DFT results

NiKF₄ (No. 63) was studied in r2SCAN+U, where its ρ_calc equals 3.42 g cm⁻³ and its decomposition energy ΔE_d (compound minus competing phases) equals 58 meV/atom.

SnNi₃Cu₂S₆ (No. 1) was studied in r2SCAN, where its ρ_calc equals 4.65 g cm⁻³, its decomposition energy ΔE_d (compound minus competing phases) equals 47 meV/atom and its cohesive energy per atom equals 3.98 eV/atom.

CuAgTl₂Te₂ (No. 31) was studied in r2SCAN, where its ρ_calc equals 8.53 g cm⁻³, its decomposition energy ΔE_d (compound minus competing phases) equals 34 meV/atom and its cohesive energy per atom equals 2.79 eV/atom.

Within r2SCAN+rVV10, AlInMgTe₄ (No. 82) is found to have a ρ_calc of 4.72 g cm⁻³, a decomposition energy ΔE_d (compound minus competing phases) of 1 meV/atom and a cohesive energy per atom of 3.25 eV/atom.

K2MoO4 (C2/m) was studied in r2SCAN, where its ρ_calc equals 3.13 g cm⁻³, its decomposition energy ΔE_d (compound minus competing phases) equals -135 meV/atom and its cohesive energy per atom equals 4.95 eV/atom. As measured, it has a density of 3.105 g/cm³ (monoclinic, X-ray powder diffraction).

calcium hydroxide bromide (No. 186) was studied in rev-vdW-DF2, where its ρ_calc equals 3.31 g cm⁻³ and its decomposition energy ΔE_d (compound minus competing phases) equals -59 meV/atom.

Within r2SCAN, PbLi₂O₂ (No. 44) is found to have a ρ_calc of 6.95 g cm⁻³, a decomposition energy ΔE_d (compound minus competing phases) of 92 meV/atom and a cohesive energy per atom of 3.93 eV/atom.

Within r2SCAN, C1b NiMnSb is found to have a ρ_calc of 7.65 g cm⁻³, a decomposition energy ΔE_d (compound minus competing phases) of -120 meV/atom, a cohesive energy per atom of 3.86 eV/atom and an electronic DOS g(E_F) of 0.29 per eV per atom. Measurements on it find a density of 7530 kg/m³ (C1_b half-Heusler).

NbK₃Se₄ (No. 217) was studied in r2SCAN+rVV10, where its ρ_calc equals 3.49 g cm⁻³, its decomposition energy ΔE_d (compound minus competing phases) equals 28 meV/atom and its cohesive energy per atom equals 3.83 eV/atom.

Within PBE, AlZrTaO6 (Fdd2) is found to have a ρ_calc of 5.76 g cm⁻³, a decomposition energy ΔE_d (compound minus competing phases) of 49 meV/atom and a cohesive energy per atom of 7.10 eV/atom.

HfSi₂C₃ (No. 160) was studied in PBE, where its ρ_calc equals 6.42 g cm⁻³, its decomposition energy ΔE_d (compound minus competing phases) equals 356 meV/atom and its cohesive energy per atom equals 6.60 eV/atom.

Within r2SCAN+U, Na2NiMn4Cl13 (P-1) is found to have a ρ_calc of 2.76 g cm⁻³ and a decomposition energy ΔE_d (compound minus competing phases) of 13 meV/atom.